one Y atom on free-standing monolayer h-BN with a four-atom hole (one N and its three neighbours) whose 6 rim atoms each carry one H / RPBE on r2SCAN+rVV10 geometries (remark: the same calculation in r2SCAN+rVV10 missed its lab check) / −ΔE<sub>ads</sub> at the most stable site, relative to the free atom: -0.07 eV / relative energy of the permeation transition state (reference: isolated atom): 0.98 eV / energy relative to an adatom on the pristine sheet at its deepest site: 0.02 eV / transition-state energy of through-layer migration, adatom on the pristine layer as reference: 0.93 eV